First-principles data

Crystal; Symmetry; System; Method; WF [eV]
PaRu3B; Pm-3m, No. 221; (211) slab; r2SCAN; 3.99
Co3Cu5; R-3m, No. 166; (01-18) slab; r2SCAN; 4.82
Ti4MnInGaAl; Pmmm, No. 47; (101) slab; r2SCAN; 4.02
Ta2IrSi; P42/n, No. 86; (210) slab; r2SCAN; 4.35